- AuBr3Na4 (No. 65): vdW-DF-cx energy of formation -1.40 eV/atom
- TiTa3Zr2N6 (R32): r²SCAN+SOC energy of formation -1.55 eV/atom
- OSc3Zn (No. 176): PBEsol energy of formation -1.38 eV/atom
- Br6RbSnY (No. 149): MACE-MPA-0 (machine-learned potential) energy of formation -1.70 eV/atom
- Rb3Sc3TeSe5 (Cm): r2SCAN energy of formation -1.79 eV/atom
- B1 magnesium selenide: MS-PBEl energy of formation -1.28 eV/atom; vs experimental value: formation enthalpy -272 kJ/mol (NaCl type (B1), 298 K)
- BeCd2MgS4 (No. 6): r2SCAN energy of formation -1.06 eV/atom
- Cu2ScSn3 (No. 191): MS-B86bl energy of formation 0.06 eV/atom